DFT results

According to r2SCAN ΔSCF on HSE06 geometries, a Zn atom (bonded to 3 O at 1.94 to 2.10 Å and 1 Zn at 2.61 Å; 1.7 Å from the defect's centre; 2.6 Å into the amorphous InGaZn4O7 from the interface) at an O vacancy (charge 0; 2.7 Å into the amorphous InGaZn4O7 from the interface) in a stack of HfO2 on InGaZn4O7 (both amorphous) (remark: atoms' shifts narrowly missed their lab check; one small model of the interface) has a Zn 2p core-electron binding energy shift (ΔCEBE), zeroed at the interior average of the amorphous InGaZn4O7 film without the defect of -0.07 eV.
At the r2SCAN ΔSCF level, Zn incorporated on the Al sublattice neighboring Ge incorporated on the Al sublattice in AlN (charge 0, atom: Zn with 4 N at 2.00 to 2.06 Å, part of the defect) (remark: such values missed their lab check, which had only other elements) shows a Zn 2p BE shift referenced to the zinc-on-aluminum defect with charge -1 of 0.57 eV, an initial-state contribution to the Zn 2p core-level shift relative to substitutional Zn on the Al site in charge state -1 of 0.58 eV and a final-state screening term in ΔE_B(Zn 2p) relative to Zn_Al(q = -1) of -0.01 eV.
At the r2SCAN ΔSCF level, a Zn atom (with a share of the trapped electrons; neighbours O at 1.98, 2.04 and 2.05 Å; nearest metal Ga at 2.44 Å; 3.76 Å from the defect) at interstitial H (charge -1; as a hydroxyl; nearest metals Zn at 2.4 Å, In at 2.7 Å, In at 3.1 Å, Ga at 3.1 Å and Ga at 3.2 Å) in amorphous In-Ga-Zn oxide (In:Ga:Zn = 4:1:1) (remark: not checked against measurements; a learned potential made the glass; it may ionize in a larger cell; metals trap two of the electrons, and in HSE06 such forms are almost never as stable as charge +1; includes a lasting rearrangement of the glass; without the cell's charged background, about 0.2 eV higher per unit of positive charge) shows a Zn 2p chemical shift in binding energy, referenced to the average of all Zn sites in the defect-free film of -0.37 eV.
At the r2SCAN ΔSCF level, a Zn atom (neighbours O at 1.95, 1.95, 2.01 and 2.04 Å; nearest metal Zn at 2.78 Å; 2.17 Å from the defect) at interstitial H (charge +1; as a hydroxyl; nearest metals Zn at 2.2 Å, Zn at 2.3 Å, Zn at 2.5 Å, Zn at 2.7 Å and Zn at 2.7 Å) in indium zinc oxide (amorphous, 1 In per 3 Zn) (remark: not checked against measurements; a learned potential made the glass; without the cell's charged background, about 0.2 eV higher per unit of positive charge) shows a Zn 2p chemical shift in binding energy, referenced to the average of all Zn sites in the defect-free film of -0.05 eV.
At the LAK ΔSCF on r2SCAN geometries level, a Zn atom (neighbours O at 1.96, 1.96, 2.03 and 2.14 Å; nearest metal Zn at 2.88 Å) in gallium zinc oxide (amorphous, 1 Ga per 5 Zn) (sample 7, generated by quenching, no defect introduced) (remark: not checked against measurements; a learned potential made the glass) shows a Zn 2p chemical shift in binding energy, referenced to the average of all Zn sites in the defect-free film of 0.16 eV.
At the HSE06 ΔSCF on r2SCAN geometries level, the nearest metal to an H on metal at an O vacancy holding two H (charge 0) in amorphous phase of In-Ga-Zn-O with 2:1:1 cation stoichiometry (remark: not checked against measurements; a learned potential made the glass) shows a ΔE_B(Zn 2p) relative to the Zn average in the defect-free film (mean of 4 sites where the atom is Zn) of 0.37 eV, a Zn 2p XPS binding-energy shift from the element's average in the defect-free film (lowest of 4 sites occupied by Zn) of 0.17 eV, a maximum ΔE_B(Zn 2p) over 4 Zn-occupied sites, referenced to the mean for Zn in the defect-free film of 0.55 eV and a dispersion (1 s.d.) of zinc 2p core-level shifts among the 4 such sites occupied by zinc of 0.15 eV.
According to HSE06 ΔSCF on r2SCAN geometries, a Zn atom (with a share of the trapped electrons; neighbours O at 1.99, 2.03 and 2.13 Å; nearest metal Zn at 2.63 Å; 1.54 Å from the defect) at an O vacancy (charge 0; the missing O was bonded to 1 Ga and 3 Zn; nearest metals Zn at 1.5 Å, Zn at 1.6 Å, Zn at 1.9 Å, Ga at 1.9 Å and Zn at 3.7 Å) in gallium zinc oxide (amorphous, 1 Ga per 1 Zn) (remark: not checked against measurements; a learned potential made the glass) has a Zn 2p chemical shift in binding energy, referenced to the average of all Zn sites in the defect-free film of 0.43 eV.
According to r2SCAN ΔSCF, a Zn atom (neighbours O at 1.85, 1.88 and 1.92 Å; nearest metal Ga at 3.01 Å) in amorphous Ga-Zn oxide (Ga:Zn = 1:2) (defect-free, quenched sample 5) (remark: not checked against measurements; a learned potential made the glass) has a Zn 2p chemical shift in binding energy, referenced to the average of all Zn sites in the defect-free film of 0.28 eV.
At the LAK ΔSCF on r2SCAN geometries level, a Zn atom (neighbours O at 1.96, 1.99, 1.99 and 2.08 Å; nearest metal Zn at 2.94 Å; 2.26 Å from the defect) at an O vacancy (charge +2; the missing O was bonded to 2 In and 2 Zn; nearest metals In at 2.2 Å, Zn at 2.3 Å, Zn at 2.5 Å, In at 2.7 Å and Zn at 2.9 Å) in indium zinc oxide (amorphous, 1 In per 1 Zn) (remark: not checked against measurements; a learned potential made the glass; includes a lasting rearrangement of the glass; without the cell's charged background, about 0.2 eV higher per unit of positive charge) shows a Zn 2p chemical shift in binding energy, referenced to the average of all Zn sites in the defect-free film of 0.39 eV.
According to HSE06 ΔSCF on r2SCAN geometries, Sn incorporated on the Zn sublattice in zinc blende ZnS (F-43m, No. 216) (charge 0, atom: Zn with 4 S at 2.33 to 2.34 Å, 4.1 Å from the defect) (remark: such values missed their lab check, which had only other elements) has a change in zinc 2p binding energy from its perfect-crystal value of 0.05 eV.
At the LAK ΔSCF on r2SCAN geometries level, the metal atom (of those within 4 Å) whose 1s level changes most at interstitial H (charge +1) in amorphous phase of In-Ga-Zn-O with 2:2:1 cation stoichiometry (remark: not checked against measurements; a learned potential made the glass; without the cell's charged background, about 0.2 eV higher per unit of positive charge; some sites include a lasting rearrangement of the glass) shows a ΔE_B(Zn 2p) relative to the Zn average in the defect-free film (mean of 11 sites where the atom is Zn) of 0.14 eV and a Zn 2p XPS binding-energy shift from the element's average in the defect-free film (lowest of 11 sites occupied by Zn) of -0.33 eV.
At the HSE06 ΔSCF on r2SCAN geometries level, a Zn atom (with a share of the trapped electrons; neighbours O at 2.05, 2.13 and 2.17 Å; nearest metal Zn at 2.60 Å; 1.56 Å from the defect) at an O vacancy (charge 0; the missing O was bonded to 4 Zn; nearest metals Zn at 1.5 Å, Zn at 1.6 Å, Zn at 1.7 Å, Zn at 2.9 Å and Zn at 3.2 Å) in amorphous phase of In-Ga-Zn-O with 5:1:6 cation stoichiometry (remark: not checked against measurements; a learned potential made the glass) shows a Zn 2p chemical shift in binding energy, referenced to the average of all Zn sites in the defect-free film of 0.23 eV.